Calculated properties

reactant complex of the gas-phase protolysis Al(CH3CH(CH3)O)(CH3)(OH) + H2O → Al(CH3CH(CH3)O)(OH)2 + CH4, singlet / PBE0-D3(BJ)//ωB97X-D3(BJ) (remark: not checked against measurements) / enthalpy change from the free reactants at 298 K -72.7 kJ mol⁻¹
reactant complex (RC) for InCl3 + CH3CH(CH3)OH → In(CH3CH(CH3)O)Cl2 + HCl (protolysis, gas phase), singlet / ωB97M-V//ωB97X-D3(BJ) (remark: not checked against measurements) / enthalpy change from the free reactants at 298 K -103.7 kJ mol⁻¹
the reactant complex of the gas-phase protolysis Ta(CH3)3Cl2 + HBr → Ta(CH3)3BrCl + HCl, singlet / r2SCAN-D4//ωB97X-D3(BJ) (remark: not checked against measurements) / enthalpy change from the free reactants at 298 K -9.7 kJ mol⁻¹
encounter complex for gas-phase conversion of MoO2(C2H5)Br and Zn(C2H5)2 into MoO2(C2H5)2 and Zn(C2H5)Br by ligand exchange, singlet / ωB97M-V//ωB97X-D3(BJ) (remark: not checked against measurements) / enthalpy change from the free reactants at 298 K -24.5 kJ mol⁻¹
intermediate of the gas-phase ligand exchange Mo((CH3)3CN)2Cl2 + AlH3 → MoH((CH3)3CN)2Cl + AlH2Cl, singlet, with both the old and the new bonds / PBE0-D3(BJ)//ωB97X-D3(BJ) (remark: not checked against measurements) / enthalpy change from the free reactants at 298 K -128.7 kJ mol⁻¹
product-side complex in the gas-phase protolytic ligand exchange Ni(CH2CHCH2)2 + HI → Ni(CH2CHCH2)I + CH3CHCH2, singlet / PBE0-D3(BJ)//ωB97X-D3(BJ) (remark: not checked against measurements) / enthalpy change from the free reactants at 298 K -137.2 kJ mol⁻¹
pre-reaction complex of the gas-phase protolysis HfF4 + CH3SH → Hf(CH3S)F3 + HF, singlet / PBE0-D3(BJ)//ωB97X-D3(BJ) (remark: not checked against measurements) / enthalpy change from the free reactants at 298 K -57.9 kJ mol⁻¹
the reactant complex of the gas-phase oxidative addition MoHCp(CO)2 + HCl → MoH2CpCl(CO)2, singlet / r2SCAN-D4//ωB97X-D3(BJ) (remark: not checked against measurements) / enthalpy change from the free reactants at 298 K -58.5 kJ mol⁻¹
reactant complex of the gas-phase oxidative addition Cu(acac) + SiH2Cl2 → CuH(SiHCl2)(acac), singlet; acac: acetylacetonate / ωB97M-V//ωB97X-D3(BJ) (remark: not checked against measurements) / enthalpy change from the free reactants at 298 K -67.1 kJ mol⁻¹
the reactant complex of the gas-phase oxidative addition Ru(tmm)(CO)2 + H2S → RuH(tmm)(SH)(CO)2, singlet; tmm: trimethylenemethane / PBE0-D3(BJ)//ωB97X-D3(BJ) (remark: not checked against measurements) / enthalpy change from the free reactants at 298 K -111.6 kJ mol⁻¹
pre-reaction complex of the gas-phase protolysis W(OH)Br4 + H2O → W(OH)2Br3 + HBr, doublet / r2SCAN-D4//ωB97X-D3(BJ) (remark: not checked against measurements; strong spin-orbit coupling is left out) / enthalpy change from the free reactants at 298 K -62.8 kJ mol⁻¹
pre-abstraction complex for MoO2Br2 + GeH3 → MoO2Br + GeH3Br (gas phase), doublet / PBE0-D3(BJ)//ωB97X-D3(BJ) (remark: not checked against measurements) / enthalpy change from the free reactants at 298 K -16.8 kJ mol⁻¹
the reactant complex of the gas-phase ligand exchange Al(C2H5)(CH3)Cl + Zn(C2H5)2 → Al(C2H5)2Cl + Zn(C2H5)(CH3), singlet / PW6B95-D3(BJ)//ωB97X-D3(BJ) (remark: not checked against measurements) / enthalpy change from the free reactants at 298 K -75.5 kJ mol⁻¹
reactant complex of the gas-phase ligand exchange Ni(acac)2 + Al(CH3)3 → Ni(acac)(CH3) + Al(acac)(CH3)2, triplet; acac: acetylacetonate / PBE0-D3(BJ)//ωB97X-D3(BJ) (remark: not checked against measurements; a ground state's spin is unsure) / enthalpy change from the free reactants at 298 K -102.5 kJ mol⁻¹
intermediate of the gas-phase ligand exchange Ni(CH2CHCH2)Cp + SiF4 → NiCpF + SiF3CH2CHCH2, singlet, with both the old and the new bonds / r2SCAN-D4//ωB97X-D3(BJ) (remark: not checked against measurements) / enthalpy change from the free reactants at 298 K 59.2 kJ mol⁻¹
product-side complex on the gas-phase ligand-exchange pathway from SiBr4 + In(CH3)3 to SiBr3CH3 + In(CH3)2Br, singlet / PW6B95-D3(BJ)//ωB97X-D3(BJ) (remark: not checked against measurements) / enthalpy change from the free reactants at 298 K -148.9 kJ mol⁻¹
pre-reactive complex for the silylation reaction GaF3 + SiHCl3 → Ga(SiCl3)F2 + HF in the gas phase, singlet / r2SCAN-D4//ωB97X-D3(BJ) (remark: not checked against measurements) / enthalpy change from the free reactants at 298 K -50.1 kJ mol⁻¹
the reactant complex of the gas-phase oxidative addition IrCl3 + H2O → IrH(OH)Cl3, triplet / r2SCAN-D4//ωB97X-D3(BJ) (remark: not checked against measurements; strong spin-orbit coupling is left out) / enthalpy change from the free reactants at 298 K -100.4 kJ mol⁻¹
product complex of the gas-phase silylation Co(Me-amd)2 + SiH4 → Co(Me-amd)(SiH3) + HMe-amd, quartet; HMe-amd: N,N'-dimethylacetamidine, Me-amd: N,N'-dimethylacetamidinate / r2SCAN-D4//ωB97X-D3(BJ) (remark: not checked against measurements) / enthalpy change from the free reactants at 298 K -8.1 kJ mol⁻¹
the reactant complex of the gas-phase ligand exchange WH2Cp2 + AlI3 → WHCp2I + AlHI2, singlet / PBE0-D3(BJ)//ωB97X-D3(BJ) (remark: not checked against measurements) / enthalpy change from the free reactants at 298 K -149.1 kJ mol⁻¹
the reactant complex of the gas-phase ligand exchange MoHCp(CO)3 + AlCl3 → MoCpCl(CO)3 + AlHCl2, singlet / ωB97M-V//ωB97X-D3(BJ) (remark: not checked against measurements) / enthalpy change from the free reactants at 298 K -75.3 kJ mol⁻¹
product complex of the gas-phase abstraction MoH2(EtCp)2 + OH → MoH2(cyclo[C(CHCH3)CHCHCHCH])(EtCp) + H2O, doublet / PW6B95-D3(BJ)//ωB97X-D3(BJ) (remark: not checked against measurements) / enthalpy change from the free reactants at 298 K -144.8 kJ mol⁻¹
intermediate of the gas-phase ligand exchange Pt(CH3)2(cod) + SiH2I2 → Pt(CH3)(cod)I + SiH2ICH3, singlet, whose only reacting bonds are the old Pt-C and the new Pt-I; cod: 1,5-cyclooctadiene / PBE0-D3(BJ)//ωB97X-D3(BJ) (remark: not checked against measurements) / enthalpy change from the free reactants at 298 K -20.9 kJ mol⁻¹
encounter complex for gas-phase conversion of MoH3Cl and SiH4 into MoH4 and SiH3Cl by ligand exchange, triplet / r2SCAN-D4//ωB97X-D3(BJ) (remark: not checked against measurements) / enthalpy change from the free reactants at 298 K -65.4 kJ mol⁻¹
reactant complex of the gas-phase ligand exchange Nb((CH3)3CN)(N(CH3)2)3 + AlH(CH3)2 → NbH((CH3)3CN)(N(CH3)2)2 + Al(N(CH3)2)(CH3)2, singlet / PW6B95-D3(BJ)//ωB97X-D3(BJ) (remark: not checked against measurements) / enthalpy change from the free reactants at 298 K -147.5 kJ mol⁻¹
pre-reaction complex of the gas-phase protolysis MoCl4F + HF → MoCl3F2 + HCl, doublet / r2SCAN-D4//ωB97X-D3(BJ) (remark: not checked against measurements) / enthalpy change from the free reactants at 298 K -24.4 kJ mol⁻¹
the reactant complex of the gas-phase protolysis Si(OCH3)3(OH) + H2O → Si(OCH3)2(OH)2 + CH3OH, singlet / ωB97M-V//ωB97X-D3(BJ) (remark: not checked against measurements) / enthalpy change from the free reactants at 298 K -30.8 kJ mol⁻¹
the reactant complex of the gas-phase abstraction Rh(EtCp)(chd) + OH → Rh(cyclo[C(CH2CH2)CHCHCHCH])(chd) + H2O, doublet; chd: 1,3-cyclohexadiene / ωB97M-V//ωB97X-D3(BJ) (remark: not checked against measurements) / enthalpy change from the free reactants at 298 K -72.6 kJ mol⁻¹
encounter complex for gas-phase conversion of IrH2F4 and SiH4 into IrH3F3 and SiH3F by ligand exchange, doublet / PBE0-D3(BJ)//ωB97X-D3(BJ) (remark: not checked against measurements; a species has a lower, rearranged form; strong spin-orbit coupling is left out) / enthalpy change from the free reactants at 298 K 36.6 kJ mol⁻¹
intermediate of the gas-phase oxidative addition Ru(Me-amd)2(CO) + CH4 → RuH(Me-amd)2(CH3)(CO), singlet, with both the old and the new bonds; Me-amd: N,N'-dimethylacetamidinate / ωB97M-V//ωB97X-D3(BJ) (remark: not checked against measurements) / enthalpy change from the free reactants at 298 K -13.7 kJ mol⁻¹
product complex of the gas-phase protolysis ScCp3 + CH3OH → Sc(CH3O)Cp2 + CpH, singlet / r2SCAN-D4//ωB97X-D3(BJ) (remark: not checked against measurements) / enthalpy change from the free reactants at 298 K -85.8 kJ mol⁻¹
reactant complex of the gas-phase ligand exchange Pt(CH3)2(cod) + AlH(CH3)2 → PtH(CH3)(cod) + Al(CH3)3, singlet; cod: 1,5-cyclooctadiene / PBE0-D3(BJ)//ωB97X-D3(BJ) (remark: not checked against measurements) / enthalpy change from the free reactants at 298 K -54.5 kJ mol⁻¹